Relaxed structures from a DFT study of these cases:
- C on O's site with added H near the interface of amorphous Al2O3 on β-Ga2O3(-201)
- C on O's site near the interface of amorphous Al2O3 on β-Ga2O3(-201)

They can include metastable forms and reference structures, such as a clean host or a free molecule. Learned potentials proposed many of the starting structures, and made any amorphous part.

A periodic cell (Al48CGa60O161, charge +4), relaxed in r2SCAN:
270
Lattice="10.5862 0 0 0.3246 10.5813 0 0 0 25.3893" pbc="T T T"
Al 0.496 9.938 0.015
Ga 5.998 8.681 0.146
Ga 3.708 6.653 0.222
Ga 9.917 2.259 0.332
Ga 7.859 0.146 0.41
Ga 1.718 4.249 0.371
O 3.401 4.855 0.8
O 5.47 6.942 0.79
O 1.021 2.689 1.044
O 7.629 9.086 1.045
O 0.438 5.524 1.056
O 8.404 6.116 1.144
O 4.79 9.957 1.094
O 9.618 0.48 1.161
O 3.903 1.914 1.221
O 6.207 4.025 1.17
O 6.683 1.433 1.256
O 2.623 7.694 1.259
O 10.49 8.502 1.302
O 1.871 10.436 1.29
O 8.781 3.375 1.355
Ga 6.457 5.871 2.017
Ga 4.346 3.758 2.058
Ga 3.217 9.283 2.139
Ga 2.091 1.607 2.199
Ga 1.04 7.184 2.199
Ga 8.7 8.027 2.187
Ga 5.076 0.785 2.401
Ga 7.269 2.887 2.482
Ga 9.357 4.947 2.458
Ga 10.84 10.114 2.61
O 4.933 5.302 3.13
O 7.128 7.351 3.149
O 2.775 3.206 3.155
O 9.881 6.716 3.239
O 3.326 0.39 3.281
O 5.506 2.513 3.321
O 7.659 4.618 3.356
O 2.05 6.048 3.402
O 4.28 8.204 3.4
O 1.49 8.837 3.378
O 0.632 1.08 3.459
O 10.495 3.927 3.535
O 9.258 9.459 3.47
O 6.443 10.268 3.534
O 8.307 1.776 3.627
Ga 3.765 6.509 3.889
Ga 1.637 4.365 3.99
Ga 5.985 8.531 3.977
Ga 10.01 2.259 4.117
Ga 7.784 0.108 4.164
Ga 3.165 0.533 5.119
Ga 5.34 2.652 5.146
Ga 9.713 6.894 5.091
Ga 7.519 4.766 5.191
Ga 1.338 8.971 5.2
O 9.212 5.229 5.728
O 0.79 7.314 5.742
O 4.844 0.998 5.78
O 6.999 3.101 5.821
O 3.607 6.637 5.816
O 3.008 9.465 5.753
O 1.994 1.723 5.883
O 1.439 4.511 5.867
O 6.367 5.998 5.873
O 8.564 8.072 5.921
O 5.824 8.731 5.873
O 10.73 10.175 5.938
O 7.594 0.315 6.04
O 9.819 2.398 5.972
O 4.208 3.828 5.964
Ga 4.789 5.462 6.833
Ga 0.469 1.132 6.911
Ga 2.569 3.274 6.858
Ga 10.24 4.151 6.94
Ga 1.854 6.247 6.893
Ga 7.014 7.488 6.904
Ga 4.041 8.374 6.897
Ga 9.198 9.582 6.949
Ga 6.19 10.427 6.928
Ga 8.092 2.039 6.991
O 0.851 2.903 7.935
O 3.05 5.03 7.923
O 5.228 7.171 7.921
O 9.266 0.764 7.969
O 8.684 3.566 8.013
O 0.333 5.645 7.98
O 2.502 7.769 7.966
O 7.423 9.228 7.969
O 4.673 9.901 7.975
O 3.529 2.202 8.139
O 1.465 0.066 8.186
O 5.83 4.486 8.15
O 8.04 6.43 8.199
O 10.215 8.531 8.215
O 6.445 1.546 8.276
Ga 5.125 2.89 8.499
Ga 3.164 0.492 8.731
Ga 9.755 6.83 8.731
Ga 1.338 8.953 8.733
Ga 7.536 4.769 8.761
Ga 9.338 0.791 9.798
Ga 0.784 3.055 9.777
Ga 2.856 5.194 9.759
Ga 5.067 7.287 9.765
Ga 7.392 9.159 9.816
Ga 6.48 1.482 10.269
O 0.351 1.375 10.39
O 2.454 3.507 10.391
O 4.541 5.629 10.364
O 6.792 7.543 10.376
O 9.006 9.776 10.4
O 5.22 2.833 10.471
O 10.179 4.247 10.533
O 3.111 0.631 10.583
O 8.176 1.995 10.625
O 1.752 6.383 10.624
O 9.589 6.953 10.605
O 1.192 9.132 10.616
O 6.229 10.389 10.58
O 7.361 4.72 10.679
O 4.005 8.469 10.674
Ga 1.308 0.293 11.638
Ga 3.485 2.351 11.6
Ga 8.722 3.628 11.566
Ga 5.529 4.573 11.567
Ga 0.189 5.782 11.598
Ga 7.825 6.538 11.634
Ga 2.397 7.916 11.613
Ga 10.049 8.752 11.644
Ga 4.68 9.995 11.69
O 8.481 8.134 12.534
O 4.559 1.101 12.639
O 1.933 1.817 12.626
O 4.084 3.936 12.633
O 10.496 10.381 12.598
O 8.998 5.356 12.711
O 6.219 5.981 12.661
O 0.607 7.577 12.748
O 2.786 9.611 12.651
O 9.662 2.642 12.839
O 1.163 4.689 12.789
O 6.866 2.875 12.867
O 3.345 6.844 12.907
O 5.757 8.83 12.904
Ga 8.986 0.998 13.331
Ga 2.834 5.144 13.297
Ga 0.772 2.997 13.368
Ga 5.037 7.216 13.398
C 7.124 1.865 13.515
Ga 7.371 8.541 13.843
Al 4.558 1.234 14.377
Al 2.75 9.745 14.403
Al 8.959 5.513 14.529
Al 0.473 7.705 14.547
O 6.376 1.565 14.616
O 4.389 10.2 14.905
O 7.838 6.918 14.984
O 1.303 0.301 15.123
O 2.643 5.098 15.137
O 10.588 6.066 15.068
O 2.091 8.267 15.123
O 9.093 0.981 15.202
O 0.725 2.947 15.203
O 3.546 2.384 15.289
O 8.517 4.006 15.325
O 5.246 7.514 15.252
O 7.268 9.548 15.336
O 9.947 8.842 15.39
O 5.579 4.711 15.702
Al 3.902 4.084 15.861
Al 1.87 1.771 16.007
Al 7.323 0.691 16.149
Al 6.419 6.447 16.084
Al 5.47 9.178 16.108
Al 10.628 10.424 16.063
Al 9.635 2.748 16.155
Al 1.173 5.303 16.289
Al 6.995 3.868 16.585
Al 8.532 8.5 16.602
O 7.83 2.294 16.948
Al 2.329 8.331 16.92
O 5.566 0.249 16.981
O 0.085 1.415 17.111
O 10.58 4.225 17.205
O 7.424 5.499 17.186
O 3.93 9.075 17.227
O 1.508 6.791 17.293
O 6.698 8.029 17.302
O 8.65 10.229 17.313
O 3.118 4.15 17.415
O 1.046 9.494 17.428
O 2.575 1.082 17.543
O 9.396 7.332 17.715
Al 4.027 0.141 17.891
O 5.857 3.674 18.151
Al 1.026 0.467 18.32
Al 8.541 5.938 18.443
Al 4.227 4.08 18.721
Al 0.426 7.476 18.705
Al 7.868 0.355 18.939
Al 10.385 4.036 18.926
O 8.611 4.165 19.1
Al 6.659 8.123 19.142
Al 7.074 3.348 19.429
O 6.723 1.617 19.497
O 10.631 5.761 19.514
O 2.146 7.816 19.611
O 4.332 0.277 19.652
O 4.339 5.513 19.709
O 7.579 6.679 19.731
O 4.959 8.211 19.706
O 7.634 9.449 19.736
O 0.658 2.795 19.779
O 9.283 0.648 19.857
O 1.267 0.102 19.961
O 3.711 2.872 19.968
O 10.37 8.563 19.96
Al 3.633 7.065 20.146
Al 5.122 1.745 20.316
Al 2.111 3.029 20.774
Al 4.427 9.547 20.804
Al 0.067 1.218 20.937
O 6.165 3.768 20.91
Al 1.295 9.055 20.896
Al 9.142 9.527 20.952
Al 0.39 5.796 21.285
Al 5.174 5.303 21.352
Al 8.078 6.476 21.447
O 1.779 4.65 21.56
O 9.323 5.203 21.843
O 4.143 6.798 21.84
O 2.954 9.343 21.792
O 1.681 1.806 21.922
O 10.671 10.212 21.942
O 5.417 1.46 22.017
O 0.965 7.292 21.991
O 8.721 8.007 21.979
O 6.491 6.25 22.11
O 5.612 9.278 22.061
O 9.574 2.199 22.197
O 8.195 10.561 22.275
O 4.376 4.279 22.604
Al 6.218 0.023 22.759
Al 5.715 3.084 22.81
Al 8.982 3.707 22.922
Al 5.54 7.632 22.874
Al 2.755 4.751 23.098
Al 9.302 0.645 23.223
O 7.275 3.702 23.499
Al 3.138 9.396 23.593
Al 1.799 1.715 23.667
Al 1.034 7.338 23.734
Al 8.679 8.252 23.74
O 6.963 7.957 24.02
O 3.109 0.523 24.089
O 2.14 3.413 24.088
O 2.271 6.102 24.167
O 9.922 7.007 24.243
O 4.316 8.157 24.196
O 0.287 1.023 24.331
O 1.555 8.929 24.262
O 5.351 2.421 24.431
O 9.844 4.115 24.421
O 9.445 9.722 24.396
O 6.247 10.488 24.5
O 8.307 1.656 24.645
Al 4.539 0.972 25.142
Al 6.9 2.887 25.193
Al 9.621 5.633 25.302

A periodic cell (Al48CGa60O161, charge +4), relaxed in r2SCAN:
270
Lattice="10.5862 0 0 0.3246 10.5813 0 0 0 25.3893" pbc="T T T"
Al 0.516 9.908 0.007
Ga 6.003 8.651 0.148
Ga 3.725 6.618 0.238
Ga 9.933 2.225 0.315
Ga 7.864 0.12 0.395
Ga 1.748 4.203 0.402
O 3.422 4.825 0.82
O 5.484 6.912 0.795
O 1.032 2.64 1.038
O 7.664 9.041 1.011
O 9.634 0.448 1.14
O 0.464 5.473 1.068
O 8.434 6.084 1.132
O 4.812 9.933 1.088
O 6.704 1.41 1.247
O 3.924 1.889 1.223
O 6.215 4.006 1.181
O 8.76 3.348 1.297
O 2.636 7.668 1.259
O 10.514 8.47 1.291
O 1.886 10.407 1.285
Ga 6.467 5.841 2.025
Ga 4.367 3.728 2.077
Ga 3.235 9.253 2.141
Ga 2.106 1.572 2.2
Ga 1.059 7.158 2.21
Ga 8.721 7.993 2.178
Ga 5.086 0.761 2.409
Ga 7.277 2.861 2.488
Ga 9.373 4.922 2.455
Ga 10.859 10.085 2.598
O 4.952 5.276 3.146
O 7.145 7.325 3.147
O 2.778 3.175 3.15
O 9.897 6.688 3.235
O 3.332 0.357 3.272
O 5.518 2.485 3.323
O 7.68 4.597 3.342
O 2.067 6.016 3.409
O 4.295 8.171 3.398
O 1.503 8.809 3.378
O 0.649 1.044 3.469
O 10.508 3.888 3.517
O 9.284 9.42 3.453
O 6.469 10.229 3.499
O 8.337 1.739 3.591
Ga 3.78 6.478 3.91
Ga 1.648 4.333 4.004
Ga 5.997 8.506 3.982
Ga 7.806 0.072 4.136
Ga 10.024 2.227 4.122
Ga 3.162 0.514 5.112
Ga 9.711 6.879 5.088
Ga 5.346 2.633 5.161
Ga 7.524 4.757 5.177
Ga 1.336 8.962 5.199
O 4.847 0.961 5.73
O 9.219 5.211 5.72
O 0.788 7.302 5.734
O 7.026 3.085 5.765
O 3.619 6.611 5.825
O 3.007 9.448 5.75
O 2.026 1.702 5.932
O 4.194 3.826 5.917
O 1.444 4.48 5.874
O 6.371 5.952 5.914
O 8.566 8.04 5.934
O 5.825 8.71 5.871
O 7.642 0.255 5.986
O 9.826 2.382 5.972
O 10.742 10.161 5.964
Ga 0.462 1.127 6.932
Ga 2.63 3.25 6.898
Ga 10.249 4.134 6.925
Ga 4.799 5.39 6.872
Ga 1.858 6.231 6.865
Ga 7.004 7.479 6.912
Ga 4.053 8.35 6.874
Ga 9.184 9.577 6.95
Ga 6.209 10.466 6.941
Ga 8.064 2.01 6.974
O 0.871 2.894 7.93
O 3.038 5.02 7.903
O 5.221 7.132 7.913
O 9.255 0.777 7.992
O 6.508 1.432 8.041
O 8.693 3.541 8.034
O 0.326 5.64 7.979
O 2.492 7.759 7.957
O 7.408 9.213 7.969
O 4.675 9.871 7.981
O 1.459 0.08 8.209
O 3.639 2.21 8.21
O 5.809 4.36 8.209
O 8.013 6.413 8.218
O 10.188 8.536 8.232
Ga 3.176 0.496 8.695
Ga 5.331 2.672 8.68
Ga 7.513 4.743 8.746
Ga 9.731 6.827 8.713
Ga 1.323 8.957 8.702
Ga 0.708 3.067 9.745
Ga 2.788 5.235 9.712
Ga 5.034 7.332 9.733
Ga 9.097 0.935 9.813
Ga 7.286 9.302 9.806
O 4.465 5.686 10.328
O 0.169 1.447 10.429
O 2.371 3.553 10.36
O 6.73 7.651 10.385
O 10.147 4.305 10.502
O 8.893 9.883 10.461
O 3.005 0.67 10.56
O 5.233 2.851 10.637
O 1.696 6.407 10.608
O 9.541 7.003 10.595
O 3.921 8.479 10.629
O 1.147 9.149 10.587
O 6.111 10.488 10.616
O 7.314 4.793 10.692
O 7.936 2.086 10.77
Ga 6.276 1.465 11.443
Ga 1.262 0.315 11.54
Ga 3.378 2.429 11.506
Ga 8.722 3.699 11.514
Ga 5.423 4.679 11.529
Ga 10.73 5.838 11.604
Ga 7.763 6.6 11.607
Ga 2.333 7.928 11.603
Ga 9.988 8.77 11.575
Ga 4.566 9.948 11.664
O 4.554 1.154 12.54
O 1.908 1.837 12.634
O 4.002 3.981 12.631
O 8.448 8.164 12.557
O 2.767 9.646 12.626
O 10.559 10.339 12.585
O 8.943 5.391 12.692
O 6.152 6.021 12.663
O 0.567 7.598 12.719
O 1.112 4.715 12.774
O 9.57 2.68 12.851
O 3.3 6.876 12.907
O 5.689 8.861 12.919
O 7.213 1.173 13.224
Ga 2.765 5.19 13.329
Ga 9.169 0.972 13.365
Ga 0.721 3.032 13.368
Ga 4.979 7.251 13.449
Ga 7.319 8.585 13.854
Al 4.206 1.451 14.272
C 6.72 1.514 14.418
O 5.789 2.37 14.396
Al 2.662 9.819 14.383
Al 8.868 5.568 14.509
Al 0.4 7.773 14.516
O 4.294 10.368 14.84
O 10.496 6.14 15.039
O 7.751 6.955 14.991
O 1.229 0.366 15.121
O 2.011 8.346 15.109
O 9.128 1.027 15.177
O 0.601 3.023 15.181
O 2.55 5.199 15.168
O 3.283 2.521 15.304
O 8.408 4.059 15.285
O 5.174 7.607 15.291
O 9.878 8.89 15.376
O 7.19 9.556 15.37
O 5.467 4.823 15.765
Al 3.79 4.177 15.914
Al 1.699 1.836 16.099
Al 9.545 2.803 16.119
Al 6.344 6.53 16.145
Al 5.373 9.316 16.07
Al 10.581 10.465 16.086
Al 7.262 0.719 16.201
Al 1.065 5.416 16.269
Al 6.91 3.911 16.562
Al 8.489 8.517 16.611
O 7.809 2.354 16.93
Al 2.244 8.447 16.918
O 5.482 0.324 16.979
O 10.621 1.521 17.071
O 10.525 4.322 17.191
O 7.364 5.524 17.2
O 3.854 9.177 17.192
O 1.454 6.881 17.275
O 8.647 10.266 17.299
O 6.712 8.058 17.351
O 3.095 4.218 17.491
O 0.946 9.582 17.454
O 2.443 1.15 17.608
O 9.38 7.347 17.727
Al 3.916 0.237 17.915
O 5.859 3.629 18.157
Al 8.51 5.953 18.425
Al 0.756 0.565 18.454
Al 4.25 4.094 18.741
Al 0.424 7.463 18.726
Al 10.426 4.071 18.916
Al 8.048 0.378 18.965
O 8.644 4.211 19.106
Al 6.714 8.178 19.174
Al 7.131 3.349 19.397
O 9.639 0.837 19.494
O 6.879 1.606 19.539
O 10.7 5.774 19.537
O 2.18 7.821 19.615
O 4.396 0.325 19.654
O 4.404 5.539 19.705
O 4.998 8.259 19.705
O 0.748 2.852 19.759
O 7.611 6.707 19.758
O 7.79 9.469 19.763
O 1.385 0.086 19.994
O 3.777 2.888 19.997
O 10.398 8.564 19.983
Al 3.687 7.09 20.139
Al 5.226 1.778 20.315
Al 2.177 3.043 20.777
Al 4.452 9.596 20.804
O 6.2 3.745 20.885
Al 1.363 9.061 20.872
Al 0.158 1.226 20.956
Al 9.158 9.345 21.067
Al 5.199 5.289 21.349
Al 0.443 5.777 21.302
Al 8.099 6.398 21.461
O 1.834 4.647 21.59
O 9.37 5.158 21.842
O 4.183 6.797 21.834
O 2.998 9.335 21.811
O 1.71 1.825 21.932
O 10.655 10.215 21.882
O 5.482 1.456 22.021
O 0.99 7.282 22.006
O 5.654 9.27 22.047
O 6.516 6.211 22.127
O 8.748 7.907 22.053
O 9.586 2.162 22.153
O 8.23 10.521 22.236
O 4.42 4.264 22.611
Al 6.258 0.008 22.756
Al 5.758 3.073 22.829
Al 9.023 3.668 22.911
Al 5.562 7.618 22.867
Al 2.801 4.731 23.124
Al 9.321 0.617 23.208
O 7.322 3.689 23.503
Al 3.172 9.384 23.607
Al 1.837 1.702 23.68
Al 1.074 7.315 23.746
Al 8.699 8.175 23.821
O 6.974 7.922 24.03
O 3.149 0.514 24.092
O 2.185 3.393 24.111
O 2.325 6.093 24.177
O 4.353 8.153 24.2
O 0.313 0.994 24.305
O 9.969 6.954 24.27
O 1.584 8.915 24.257
O 5.397 2.411 24.445
O 9.895 4.06 24.408
O 9.477 9.679 24.368
O 6.292 10.471 24.497
O 8.331 1.613 24.612
Al 4.583 0.961 25.149
Al 6.951 2.879 25.214
Al 9.657 5.568 25.308

A periodic cell (Al48CGa60O161, charge +4), relaxed in r2SCAN:
270
Lattice="10.5862 0 0 0.3246 10.5813 0 0 0 25.3893" pbc="T T T"
Al 0.522 9.897 0.009
Ga 6.021 8.626 0.136
Ga 3.74 6.614 0.233
Ga 9.948 2.217 0.304
Ga 7.875 0.1 0.394
Ga 1.765 4.2 0.369
O 3.436 4.819 0.82
O 5.495 6.903 0.815
O 1.05 2.641 1.028
O 7.668 9.029 1.021
O 9.646 0.438 1.139
O 0.473 5.462 1.058
O 8.44 6.064 1.139
O 4.825 9.924 1.092
O 3.929 1.875 1.24
O 6.228 3.993 1.191
O 6.72 1.391 1.269
O 8.77 3.33 1.302
O 2.653 7.659 1.267
O 10.521 8.466 1.302
O 1.9 10.402 1.292
Ga 6.483 5.832 2.034
Ga 4.376 3.723 2.074
Ga 3.243 9.25 2.147
Ga 2.119 1.572 2.199
Ga 1.068 7.151 2.201
Ga 8.733 7.994 2.186
Ga 5.101 0.751 2.42
Ga 7.294 2.85 2.496
Ga 9.382 4.916 2.456
Ga 10.871 10.085 2.602
O 2.796 3.173 3.166
O 4.961 5.266 3.159
O 9.911 6.688 3.233
O 7.163 7.319 3.156
O 3.352 0.357 3.291
O 5.531 2.481 3.332
O 7.692 4.584 3.355
O 2.075 6.019 3.407
O 4.311 8.174 3.404
O 1.519 8.81 3.382
O 0.66 1.048 3.46
O 10.519 3.889 3.518
O 9.291 9.433 3.466
O 6.478 10.232 3.534
O 8.344 1.744 3.621
Ga 3.788 6.484 3.899
Ga 1.656 4.338 3.993
Ga 6.014 8.498 3.988
Ga 10.043 2.226 4.126
Ga 7.815 0.079 4.167
Ga 3.183 0.526 5.129
Ga 9.736 6.891 5.084
Ga 5.358 2.644 5.154
Ga 7.54 4.758 5.189
Ga 1.368 8.96 5.204
O 9.235 5.226 5.712
O 0.812 7.304 5.739
O 4.864 0.988 5.779
O 7.022 3.091 5.81
O 3.625 6.63 5.821
O 3.034 9.457 5.764
O 2.015 1.718 5.9
O 1.455 4.502 5.871
O 6.391 5.998 5.864
O 8.595 8.074 5.912
O 5.846 8.723 5.882
O 7.628 0.307 6.038
O 9.843 2.388 5.971
O 4.231 3.813 5.993
O 10.777 10.169 5.962
Ga 4.812 5.465 6.833
Ga 0.501 1.128 6.942
Ga 2.579 3.274 6.879
Ga 10.254 4.156 6.929
Ga 1.869 6.25 6.901
Ga 7.045 7.485 6.898
Ga 4.061 8.374 6.918
Ga 6.216 10.431 6.932
Ga 8.12 2.037 6.985
Ga 9.234 9.577 6.954
O 0.848 2.906 7.938
O 3.065 5.043 7.931
O 5.245 7.158 7.924
O 9.303 0.764 7.971
O 8.697 3.577 7.992
O 0.343 5.648 7.989
O 2.511 7.775 7.971
O 7.456 9.221 7.953
O 4.7 9.902 7.987
O 5.866 4.496 8.143
O 1.526 0.083 8.25
O 6.441 1.532 8.238
O 3.539 2.211 8.168
O 8.07 6.449 8.2
O 10.251 8.539 8.232
Ga 5.146 2.908 8.483
Ga 3.23 0.505 8.784
Ga 7.57 4.785 8.775
Ga 9.781 6.843 8.763
Ga 1.37 8.967 8.77
Ga 9.348 0.809 9.805
Ga 0.693 3.104 9.77
Ga 2.85 5.243 9.764
Ga 5.074 7.2 9.769
Ga 7.414 9.134 9.789
Ga 6.463 1.447 10.231
O 2.38 3.555 10.334
O 0.376 1.393 10.4
O 5.2 2.809 10.446
O 4.548 5.568 10.414
O 6.767 7.558 10.393
O 8.997 9.799 10.398
O 8.157 2.036 10.524
O 10.107 4.295 10.529
O 6.209 10.341 10.515
O 1.711 6.408 10.62
O 9.57 7.019 10.634
O 3.935 8.405 10.586
O 3.337 0.692 10.691
O 7.37 4.81 10.662
O 1.192 9.185 10.653
Ga 3.404 2.489 11.486
Ga 8.658 3.674 11.615
Ga 10.73 5.802 11.621
Ga 2.342 7.924 11.636
Ga 4.684 9.824 11.565
Ga 1.222 0.319 11.739
Ga 5.611 4.496 11.657
Ga 7.79 6.59 11.679
Ga 9.995 8.793 11.687
O 1.995 1.842 12.623
O 6.962 3.139 12.642
O 4.051 3.9 12.612
O 8.396 8.222 12.577
O 2.835 9.668 12.639
O 10.426 10.444 12.616
O 1.158 4.678 12.747
O 8.998 5.447 12.734
O 6.199 6.011 12.7
O 5.78 1.26 12.79
O 9.685 2.651 12.794
O 0.587 7.633 12.758
C 6.867 1.846 12.892
O 3.322 6.851 12.895
O 5.658 8.85 12.885
Ga 8.812 1.101 13.264
Ga 2.819 5.143 13.28
Ga 0.771 2.998 13.399
Ga 5 7.216 13.446
Ga 7.281 8.717 13.875
Al 2.78 9.875 14.404
Al 8.931 5.604 14.554
Al 0.448 7.768 14.56
O 4.395 10.306 14.937
O 1.275 0.406 15.076
O 9.014 1.046 15.125
O 2.601 5.168 15.105
O 10.57 6.126 15.079
O 7.804 7.026 15.058
O 2.049 8.393 15.11
O 0.71 3.072 15.22
O 8.483 4.063 15.276
O 5.2 7.591 15.278
O 9.882 8.907 15.355
O 7.136 9.728 15.367
O 6.286 2.066 15.453
Al 4.733 1.255 15.578
O 3.446 2.454 15.568
O 5.461 4.831 15.587
Al 3.824 4.192 15.914
Al 10.612 10.503 15.966
Al 1.742 1.827 16.127
Al 6.338 6.446 16.065
Al 7.509 0.929 16.152
Al 9.657 2.966 16.242
Al 5.353 9.207 16.223
Al 6.834 3.713 16.297
Al 1.189 5.353 16.315
Al 8.474 8.532 16.576
Al 2.185 8.435 16.92
O 10.609 1.505 17.007
O 5.164 0.326 17.087
O 8.042 2.501 17.19
O 10.567 4.312 17.239
O 7.255 5.411 17.152
O 1.419 6.881 17.277
O 6.653 8.118 17.34
O 3.784 9.069 17.308
O 8.578 10.295 17.295
O 0.889 9.588 17.398
O 3.004 4.394 17.45
O 2.358 1.104 17.669
O 9.313 7.319 17.715
O 5.697 3.503 17.939
Al 3.717 0.11 18.132
Al 0.662 0.523 18.436
Al 8.371 5.938 18.358
Al 4.191 4.103 18.681
Al 0.382 7.413 18.73
Al 8.032 0.351 18.962
Al 7.139 3.251 19.026
Al 10.378 4.106 18.972
O 8.609 4.287 19.128
Al 6.687 8.2 19.177
O 6.839 1.554 19.446
O 9.63 0.806 19.484
O 4.419 5.559 19.627
O 10.752 5.768 19.572
O 2.169 7.803 19.634
O 7.552 6.717 19.727
O 4.985 8.298 19.734
O 4.351 0.364 19.781
O 0.68 2.853 19.794
O 7.787 9.454 19.778
O 3.706 2.911 19.94
O 1.37 0.047 19.961
O 10.385 8.541 19.972
Al 3.692 7.087 20.123
Al 5.257 1.89 20.309
O 6.142 3.681 20.62
Al 2.144 3.037 20.762
Al 0.154 1.209 20.944
Al 1.36 9.03 20.863
Al 4.455 9.603 20.878
Al 9.155 9.317 21.062
Al 5.236 5.216 21.243
Al 0.46 5.771 21.323
Al 8.101 6.358 21.409
O 1.84 4.634 21.6
O 9.382 5.138 21.842
O 4.199 6.739 21.812
O 2.985 9.315 21.838
O 1.713 1.799 21.918
O 10.655 10.192 21.873
O 5.519 1.467 22.022
O 0.989 7.28 22.024
O 8.738 7.867 22.033
O 6.527 6.136 22.092
O 5.658 9.239 22.096
O 9.588 2.131 22.16
O 8.236 10.486 22.246
O 4.451 4.22 22.554
Al 6.59 10.58 22.756
Al 5.735 3.028 22.892
Al 9.018 3.645 22.89
Al 5.572 7.549 22.852
Al 2.842 4.722 23.096
Al 9.331 0.589 23.201
O 7.312 3.652 23.485
Al 3.178 9.351 23.624
Al 1.851 1.683 23.664
Al 1.081 7.295 23.759
Al 8.703 8.146 23.798
O 6.981 7.865 24.029
O 3.159 0.487 24.098
O 2.224 3.375 24.092
O 2.334 6.063 24.177
O 4.357 8.104 24.204
O 0.326 0.975 24.303
O 9.973 6.934 24.273
O 1.593 8.888 24.285
O 9.883 4.033 24.404
O 9.482 9.653 24.369
O 5.394 2.387 24.493
O 6.306 10.45 24.505
O 8.335 1.594 24.62
Al 4.582 0.921 25.171
Al 6.97 2.853 25.231
Al 9.658 5.546 25.304
